Calculated properties

Formula  Symmetry  Method  Remark  Result
Sn2BeMgP4  I-4, #82  r2SCAN+rVV10  -  E_form -0.3 eV atom⁻¹
SrCa2P2O8  R-3m, #166  G0W0 from r2SCAN (with r2SCAN's spin-orbit coupling added)  -  minimum vertical band gap from one-shot GW with spin-orbit coupling 8.75 eV; computed Eg,dir − Eg (G0W0+SOC) 0.00 eV
Pt2Ho5Te2  Cmce, #64  HSE06  4f moments left out  magnetization M 0.0 μB per atom
barium antimonate (BaSb2O6)  P-31m, #162  Boltzmann equation in r2SCAN  -  off-diagonal share of the lattice thermal conductivity at 300 K from r2SCAN Boltzmann transport 2.26 %; r2SCAN anisotropy ratio (max/min) of the lattice thermal conductivity κL at 300 K 2.61; smallest principal value of the lattice thermal conductivity tensor at 300 K calculated with the r²SCAN functional 4.03 W/mK; mean relative phonon linewidth at 300 K (r2SCAN) 0.9 %; κl,avg (300 K, phonon BTE, r2SCAN) 8.37 W/mK